- Sb2SSeTe (#12), nanosheet, 3 layers: DFT (LDA) electron affinity χ 4.94 eV
- PdN2O6 (#14), nanosheet, 1 layer: v2-sregTM electron affinity χ 5.26 eV
- Cs2Y2S3Te (P3m1), (11-20) surface, 4.1 Å film: HISS+SOC electron affinity χ 1.85 eV
- PbHgO3 (#148), (11-20) slab, 8.7 Å film: DFT-PBEsol electron affinity χ 6.37 eV
- InAgMg2S4 (#8), (010) slab, 4.1 Å film: HSEsol electron affinity χ 3.49 eV
- LaLi2NaP2 (#164), (10-10) slab, 11.1 Å film: r2SCAN+SOC electron affinity χ 3.09 eV
- Zn4HgSTe4 (#44), (100) slab, 8.5 Å film: SOGGA electron affinity χ 3.77 eV
- AuK2Cs3As2 (#166), (11-20) slab, 8.9 Å film: DFT-HSE06 electron affinity χ 1.94 eV